Simulation summary

Formula	Space group	Method	Result
GdYV2O8	#119	r2SCAN	Nv at 300 K 3.8e+20 cm^-3; spacing between the uppermost valence band and the next one of like spin 0.02 eV; energy distance to the opposite-spin VBM 0.01 eV
Zr5Ge2Te2	Cmce	r2SCAN	total DOS at the Fermi energy calculated with SOC 0.39 per eV per atom